DFT results

Task: estimate the HSE result for a Co-for-Si substitution in zinc-blende SiC (3C polytype, charge -1, spin 2, about D2d symmetry, nucleus: C with 4 Si at 1.88 to 1.89 Å, 3.61 Å from the atom with the most spin, mean of 8 alike).
Answer: carbon-13 contact hyperfine coupling -0.35 MHz, axial component b of the carbon-13 hyperfine tensor (A∥ = a + 2b) 0.29 MHz, site spin magnetisation (Voronoi-cell integration) 0.002 electrons and p contribution to the site's PAW-sphere spin magnetisation 0.001 electrons

Task: estimate the PBEsol on HSE06 geometries result for a complex of Be on a lattice site and Be on a lattice site in cubic diamond (C) (charge 0, spin 1, about C3v symmetry, nucleus: C with 3 C at 1.51 to 1.52 Å and 1 Be at 1.77 Å, with the most spin, mean of 3 alike).
Answer: carbon-13 contact hyperfine coupling 29.5 MHz, axial component b of the carbon-13 hyperfine tensor (A∥ = a + 2b) 13.7 MHz and site spin magnetisation (Voronoi-cell integration) 0.233 electrons